First-principles data

We ran r2SCAN+rVV10 on CuAl2Sn2P5 in C2 and found that its atomic volume is 21.6 Å³/atom.
We ran r2SCAN+U on Ni2O3 in Fdd2 and found that its shear modulus is 91 GPa and its E is 234 GPa.
When YCu3O6 in P63mc is calculated with DFT-r2SCAN, the net magnetization is 0.00 μB per atom.
We ran DFT-r2SCAN on La6TaWReO15 in Pmmm (without spin polarization) and found that its theoretical density is 7.40 g cm⁻³ and its atomization energy per atom is 6.99 eV per atom.
We ran r2SCAN+U on CuMgMnGaO4 in I-4 and found that its shear modulus is 34 GPa and its E is 93 GPa.
When LaIn2 in Imma is calculated with the RPA on formation and cohesion (on r2SCAN's orbitals) (remark: from fcc In), the formation energy E_f at the RPA level is -0.58 eV per atom.
We ran DFT-r2SCAN on V3BC2 in C2/m and found that its theoretical density is 5.57 g cm⁻³, its E_compound − E_competing phases is 33 meV per atom, its atomization energy per atom is 6.57 eV per atom and its Fermi-level density of states is 0.50 per eV per atom.
When SrMg4O5 in Cmc21 is calculated with DFT-r2SCAN, the net magnetization is 0.00 μB per atom.
When Ni2N3O3F7 in Cm is calculated with r2SCAN+rVV10, the formation energy per atom is -1.21 eV per atom.
We ran r2SCAN+rVV10 on PtTi2Te4 in C2/m and found that its atomic volume is 26.9 Å³/atom.
When the GeO2 (20-1) surface in C2/m is calculated with DFT-r2SCAN, the E_vac − E_VBM is 8.88 eV.
We ran r2SCAN+U on FeTi(BO3)2 in R-3 and found that its maximum local magnetic moment is 4.08 μ_B and its magnetization is 0.75 T.
We ran DFT-r2SCAN on Y2Ti2Si3 in P21/m and found that its maximum local magnetic moment is 0.80 μ_B, its magnetization is 0.00 T, its Fermi-level spin polarization magnitude is 0.00 % and its FM stabilisation energy against the most favourable competing order is -9 meV per magnetic atom.
When Li2Ni2Mo3O12 in C2/c is calculated with r2SCAN+U, the formation energy per atom is -1.87 eV per atom.
We ran PBEsol+DMFT at 600 K with a fixed double counting, paramagnetic on MgFeTe2 in P-3m1 (double counting: fixed, bands: pbesol, kelvin: 600) and found that its charge gap of the paramagnetic DMFT solution is 0.0 eV, its largest long-lived local moment along one axis in paramagnetic DMFT is 3.09 μ_B and its highest DMFT-calculated instantaneous local moment along the quantization axis is 3.17 μ_B.
We ran r2SCAN+U on CoCrZrO5 in P21/c and found that its formation energy per atom is -2.50 eV per atom.
When Cr4Nb5O18 in P42nm is calculated with r2SCAN+U (remark: the magnetic order is undecided), the maximum local magnetic moment is 2.47 μ_B, the magnetization is 0.00 T, the Fermi-level spin polarization magnitude is 0.00 % and the FM stabilisation energy against the most favourable competing order is -4.3 meV per magnetic atom.
We ran DFT-r2SCAN on Fe3Rh3Pt2 in R-3m and found that its bulk modulus B_0 is 230 GPa.
When PtAu2O5 in P21/c is calculated with DFT-r2SCAN, the theoretical density is 11.14 g cm⁻³, the E_compound − E_competing phases is 120 meV per atom and the atomization energy per atom is 3.55 eV per atom.
When the NaBaAlTeO6 (110) surface in F-43m is calculated with DFT-r2SCAN, the specific surface energy is 1.04 J/m^2.
We ran DFT-r2SCAN on MnCo4Al3 in Im-3m and found that its net magnetization is 0.54 μB per atom.
When the ScHg2Sn (001) surface in I4/mmm is calculated with r2SCAN+rVV10, the specific surface energy is 0.80 J/m^2.
We ran PET-MAD, harmonic, on a structure that the potential relaxed and DFT didn't on TaN2 in C2/m and found that its lowest zone-center optical phonon frequency (MLIP, imaginary shown as negative) is -86 cm-1, its ML-potential frequency of the top Gamma-point phonon excluding the LO shift is 2391 cm-1, its lowest phonon frequency at cell-doubling wavevectors from a machine-learning potential (negative if imaginary) is -111 cm-1, its wavenumber of the largest imaginary mode from a machine-learned force field (written as negative, 0 if absent) is -111 cm-1 and its highest phonon wavenumber calculated with a machine-learning force field is 2391 cm-1.
We ran r2SCAN+U on BaFe4O7 in P-31c and found that its theoretical density is 4.91 g cm⁻³ and its E_compound − E_competing phases is -9 meV per atom.